* HfO2 (space group Pca21), F on O's site next to Sc on Hf's site, charge -1, spin 1/2, on the O site with 3 Hf at a mean 2.10 Å, about C1 symmetry, nucleus: Hf with 7 O at 2.04 to 2.26 Å, 3.25 Å from the atom with the most spin: PBEsol on HSE06 geometries (remark: hardly checked against measurements for such a metal; this charge is never the stable one; the electron may be partly the host's own; the orbital term is left out, and may be large; the isotropic part lacks core polarization) ¹⁷⁷Hf isotropic hyperfine parameter a_iso 4.84 MHz, ¹⁷⁷Hf anisotropic hyperfine parameter b (A∥ = a + 2b) 8.09 MHz